Computed values

crystal & space group & lab value & functional & result \\
\hline
HfTi2N3 & P-3m1 & - & r2SCAN & mass per unit volume 8.55 g/cm³; decomposition energy ΔEd (compound minus competing phases) 37 meV atom⁻¹; cohesive energy of the solid 6.91 eV per atom; N(EF) 0.36 per eV per atom \\
Cu2Nb4O11 & Cc & - & r2SCAN+U & mass per unit volume 5.30 g/cm³; decomposition energy ΔEd (compound minus competing phases) 31 meV atom⁻¹ \\
GeP2 & Pa-3 & - & r2SCAN & mass per unit volume 4.21 g/cm³; cohesive energy of the solid 3.47 eV per atom; N(EF) 0.215 per eV per atom \\
LiGaAl2GeAs4 & R3m & - & r2SCAN & mass per unit volume 4.06 g/cm³; decomposition energy ΔEd (compound minus competing phases) 42 meV atom⁻¹; cohesive energy of the solid 3.47 eV per atom \\
ilmenite-type ZnGeO3 & R-3 & - & r2SCAN & mass per unit volume 6.26 g/cm³; decomposition energy ΔEd (compound minus competing phases) 16 meV atom⁻¹; cohesive energy of the solid 4.53 eV per atom \\
NiH2 & Fm-3m & - & r2SCAN & mass per unit volume 6.18 g/cm³; cohesive energy of the solid 3.05 eV per atom; N(EF) 0.043 per eV per atom \\
CdI2-type MgI2 & P-3m1 & density = 4.496 g/cm³ (calculated X-ray density), cohesive energy = 174.3 kcal/mol (298 K) & r2SCAN+rVV10 & mass per unit volume 4.49 g/cm³; decomposition energy ΔEd (compound minus competing phases) -654 meV atom⁻¹; cohesive energy of the solid 2.80 eV per atom \\
Ni2FeO4 & Cmmm & - & r2SCAN & mass per unit volume 5.69 g/cm³; decomposition energy ΔEd (compound minus competing phases) 107 meV atom⁻¹; cohesive energy of the solid 4.88 eV per atom \\
AsBrF2 & Pca2_1 & - & r2SCAN+D4 & mass per unit volume 3.47 g/cm³; decomposition energy ΔEd (compound minus competing phases) 43 meV atom⁻¹ \\
HgZnGeS4 & I-4 & - & r2SCAN+rVV10 & mass per unit volume 4.87 g/cm³; decomposition energy ΔEd (compound minus competing phases) 10 meV atom⁻¹; cohesive energy of the solid 3.19 eV per atom \\
MoCu3Ga3 & R3 & - & r2SCAN & mass per unit volume 8.42 g/cm³; cohesive energy of the solid 3.57 eV per atom; N(EF) 0.348 per eV per atom \\
Mn3Ni2Zn & P-3m1 & - & r2SCAN & mass per unit volume 7.46 g/cm³; decomposition energy ΔEd (compound minus competing phases) 0 meV atom⁻¹; cohesive energy of the solid 3.64 eV per atom; N(EF) 0.20 per eV per atom \\
KBaBiHgO6 & I-4m2 & - & r2SCAN & mass per unit volume 7.34 g/cm³; cohesive energy of the solid 3.47 eV per atom \\
Si2Te3 & P-31m & Si2Te3 (hexagonal, P-31c): density = 4.5 g/cm³ & r2SCAN+rVV10 & mass per unit volume 5.15 g/cm³; decomposition energy ΔEd (compound minus competing phases) 97 meV atom⁻¹; cohesive energy of the solid 3.43 eV per atom; N(EF) 0.41 per eV per atom \\
Cs2NaInAs2 & Ibam & - & r2SCAN+rVV10 & mass per unit volume 4.68 g/cm³; decomposition energy ΔEd (compound minus competing phases) -72 meV atom⁻¹; cohesive energy of the solid 2.60 eV per atom \\
Sr2CuTeO6 & I4/m & - & r2SCAN+U & mass per unit volume 6.11 g/cm³; decomposition energy ΔEd (compound minus competing phases) -12 meV atom⁻¹ \\